DFT results

- bare TiN(100) slab, reaction [C5H4N]* + Mo(cht)(CO)3 → [C5H4N]Mo(cht)(CO)2* + CO (Mo(cht)(CO)3 = tricarbonyl(cycloheptatriene)molybdenum) at a full inhibitor layer of pyridine (bound by pyridine → C5H4N* + ½ H2; 4.5 per nm²), less one molecule per cell,, 1.78 nm² surface unit cell, gas-phase pressure of 10 Pa: transition-state theory on r2SCAN+rVV10 (remark: not checked against measurements; a spectator ligand has slipped on or left its metal; its electronic state is in doubt; with estimated vibrations) log10 of the net rate per site in s⁻¹ at 150 °C, for this reaction in the absence of competing ones -28.7, log10 of the net rate per site in s⁻¹ at 250 °C, for this reaction in the absence of competing ones -23.8, log10 of the net rate per site in s⁻¹ at 350 °C, for this reaction in the absence of competing ones -20.5
- amorphous HfO2 surface bearing 6.7 OH groups per nm², reaction O-H* + MoCl5 → O-MoCl4* + HCl at a full inhibitor layer of trimethoxy(propyl)silane (bound by Si(nPr)(OMe)3 + H* → SiC5H13O2* + CH4O; 2.5 per nm²), 1.19 nm² surface unit cell, gas-phase pressure of 10 Pa: transition-state theory on r2SCAN+rVV10 (remark: not checked against measurements; from a constrained structure, not a true saddle; one patch of a glass that a learned potential made; the true top may be higher; with estimated vibrations) log10 of the prefactor of the reaction from the adsorbed state in s⁻¹ at 400 °C 10.7, log10[k(400 °C)/s⁻¹] for the adsorbed precursor state reacting -0.3
- clean Cu(111), reaction [C2H3O2]* + HfCp(OMe)3 → OMe* + [C2H3O2]Hf(C5H5)(OMe)2* (HfCp(OMe)3 = (cyclopentadienyl)trimethoxohafnium) at a full inhibitor layer of acetic acid (bound by AcOH → C2H3O2* + ½ H2; 6.7 per nm²), less one molecule per cell,, 1.48 nm² supercell: optB88-vdW//r2SCAN+rVV10 (remark: not checked against measurements) apparent barrier (transition state vs. separated reactants) 0.33 eV, surface reaction barrier starting from the adsorbed state 1.27 eV, reaction energy before product desorption, relative to the separated reactants -0.76 eV
- amorphous SiO2 with 4.1 OH per nm², reaction [C7H17NO2Si]H* + Ru(EtCp)2 → [C7H17NO2Si]Ru(EtCp)* + EtCpH (Ru(EtCp)2 = bis(ethylcyclopentadienyl)ruthenium) at a full inhibitor layer of (3-aminopropyl)triethoxysilane (bound by APTES + H* → SiC7H18NO2* + C2H6O; 1.4 per nm²), less one molecule per cell,, 1.45 nm² cell, gas at 10 Pa: transition-state theory on r2SCAN+rVV10 (remark: not checked against measurements; an unconfirmed saddle; one patch of a glass that a learned potential made; other bonds change too; the separated products may be too high; the slab has a lower form; with estimated vibrations) log10 of the net rate per site in s⁻¹ at 250 °C, for this reaction in the absence of competing ones -21.5, log10 of the net rate per site in s⁻¹ at 350 °C, for this reaction in the absence of competing ones -18.4
- clean W(110), reaction AlCl3 → AlCl2* + Cl* at a full inhibitor layer of butanethiol (bound by BuSH → C4H9S* + ½ H2; 6.1 per nm²), 1.48 nm² supercell: r2SCAN+rVV10 (remark: not checked against measurements; the inhibitors move aside, over an unknown barrier) reaction energy before product desorption, relative to the separated reactants 0.12 eV
- clean Ru(0001), reaction Ru(tmm)(CO)3 → C7H5O3Ru* + H* (by C-H scission; Ru(tmm)(CO)3 = tricarbonyl(trimethylenemethane)ruthenium) at a full inhibitor layer of 1-octanethiol (bound by OctSH → C8H17S* + ½ H2; 5.7 per nm²), 1.57 nm² surface unit cell, gas-phase pressure of 10 Pa: transition-state theory on rev-vdW-DF2//r2SCAN+rVV10 (remark: not checked against measurements; from a constrained structure, not a true saddle; the final products' energy is unknown; the inhibitors move aside, over an unknown barrier; with estimated vibrations) log10 of the net rate per site in s⁻¹ at 150 °C, for this reaction in the absence of competing ones -64.2, log10 of the net rate per site in s⁻¹ at 250 °C, for this reaction in the absence of competing ones -52.2, log10 of the net rate per site in s⁻¹ at 350 °C, for this reaction in the absence of competing ones -44.0